Rh (Fm-3m), cleavage along a (111) plane decorated with H interstitials, 15.99 H atoms/nm² (1 per primitive in-plane cell), charge-neutral supercell, cleaved between atomic layers 2.19 Å apart
functional: r²SCAN
rigid decohesion energy at an opening of 0.25 Å: 0.347 J m⁻²
rigid decohesion energy at an opening of 0.45 Å: 0.835 J m⁻²
rigid decohesion energy at an opening of 0.65 Å: 1.323 J m⁻²
rigid decohesion energy at an opening of 0.9 Å: 1.833 J m⁻²
rigid decohesion energy at an opening of 1.4 Å: 2.466 J m⁻²
rigid decohesion energy at an opening of 2.2 Å: 2.870 J m⁻²

TaAl3 (I4/mmm), cleavage on the (101) plane, D022 structure, cut between atomic planes 0.87 Å apart, with Al outermost on both sides
functional: r²SCAN
remark: r2SCAN probably overstates the clean faces' magnetism
rigid decohesion energy at an opening of 0.15 Å: 0.109 J m⁻²
rigid decohesion energy at an opening of 0.3 Å: 0.381 J m⁻²
rigid decohesion energy at an opening of 0.45 Å: 0.752 J m⁻²
rigid decohesion energy at an opening of 0.6 Å: 1.166 J m⁻²
rigid decohesion energy at an opening of 0.64 Å: 1.280 J m⁻²
rigid decohesion energy at an opening of 0.8 Å: 1.731 J m⁻²